According to PBEsol on r2SCAN+rVV10 geometries, a zero-bias MIM junction of FE HfO2(111) (Pca2_1) with Ru(0001) on both sides (6 cation planes thick, hcp Ru strained to fit the film, abrupt single-domain model, polarization counted from cubic fluorite, with 1/2 O removed and 1/2 N added for each outermost cation at its top interface, polarized toward the top interface) (remark: the same calculation in HSE06 missed its lab check) has an n-type Schottky barrier with polarisation pointing away from the interface of 1.76 eV, an EC − EF at the interface that the polarisation points towards of 1.66 eV, a Φp (P pointing away from the interface) of 2.59 eV and a hole Schottky barrier height with polarization pointing toward the interface of 2.69 eV. At the r²SCAN level, C1 Mo2 (No. 60) (ζ-Fe2N-type structure (a < c < b), uniaxial tension along [010], other stresses relaxed) shows a lowest phonon frequency at 10% tensile strain (small-supercell wavevectors, translational modes excluded, negative if imaginary) of 1.72 THz. At the optB88-vdW//rev-vdW-DF2 level, the reaction Si2Cl6* → SiCl2SiCl3* + Cl* on Co/Si-terminated CoSi(100) precovered with 2.6 CH2CHCH2 per nm² (1.17 nm² cell) (remark: the same calculation in rev-vdW-DF2 missed its lab check on clean surfaces' barriers) shows an ETS − E(gas-phase reactant) of -1.42 eV and a ΔEa,app (covered − clean), with gas-phase reference states of 0.24 eV. At the r2SCAN on HSE06 geometries level, Sr incorporated on the Al sublattice in wurtzite AlN (charge 0, spin 1/2, about Cs symmetry, nucleus: Al with 4 N at 1.86 to 1.93 Å, 1.93 Å from the atom with the most spin) (remark: the isotropic part lacks core polarization) shows an a_iso(²⁷Al) of -18.9 MHz and an axial part b of the aluminum-27 hyperfine interaction (A∥ = A_iso + 2b) of 0.61 MHz. At the HSE06 ΔSCF on r2SCAN+rVV10 geometries level, a surface Si atom (bonded to F and 3 O, and to N of the adsorbate; 0.9 Å below the adsorbate-free surface's top heavy atom) beside intact adsorbed NMe3 on amorphous SiO2 with 4.1 F atoms/nm² (adsorbate coverage of 0.69 per nm²) (remark: its lab check passed, but had no case like this; one small patch, and a learned potential made the glass; the surface is metastable, as it has a lower form) shows a binding energy Eb of the silicon 2p3/2 level with respect to the vacuum level of the surface without adsorbates (calibrated to one measured line) of 109.71 eV and a ΔEB(Si 2p3/2) relative to the substrate line of 0.14 eV. At the r2SCAN with half a core hole level, an O atom (neighbours Ga at 1.85 Å (which has 5 O), Ga at 1.88 Å (4 O), Ga at 2.10 Å (5 O)) in amorphous In-Ga-O with In:Ga = 1:5 (pristine structure from quench run 6, 1 eV line broadening, absolute energy scale set by the measured peak of ZnO) (remark: such values missed their lab check; a learned potential made the glass) shows a X-ray absorption onset E_onset at the O K edge (0.25 Mb criterion) of 532.55 eV, a normalized first moment of the O K-edge XAS spectrum over 528–548 eV of 539.27 eV, a position of the 1st of 4 absorption peaks at the O K edge of 534.8 eV, an absorption peak position E_peak at the O K edge (peak 2 of 4) of 538.9 eV, an O K-edge photoabsorption peak location (no. 3 of 4) of 540.7 eV and an O K-edge XANES peak energy (peak 4 of 4) of 547.2 eV. According to rev-vdW-DF2, SiH3* on Si-terminated TaSi2(10-12) precovered by CH3* at 7.9 nm⁻² (cell cross-section 1.53 nm^2) (remark: the surface itself rearranges; the layer has a lower arrangement that the search missed) has a q_Bader(ads) of -0.43 e, a ΔWF on adsorption of 0.03 eV and an upper end of the adsorbate's harmonic vibrational spectrum of 2052 1/cm. At the PBEsol ΔSCF on r2SCAN+rVV10 geometries level, an Al atom (bonded to 3 C, and to O of the surface) of intact adsorbed Al(iBu)3 on hydroxylated α-Al2O3(0001), with 15.3 bridging OH per nm² (coverage 0.73 per nm²) (remark: not checked against measurements) shows a core-level Al 2p3/2 binding-energy shift (relative to Al bonded to 3 C in gaseous Al(iBu)3) of -2.05 eV.